First-principles data

| compound | symmetry | system | functional | computed bandgap [eV] |
|---|---|---|---|---|
| ordered W$_{0.75}$Mo$_{0.25}$S$_{0.75}$Se$_{1.25}$ | Cm | +1.6% biaxial strain in (100), no Poisson relaxation | DFT (LDA) | 0.67 |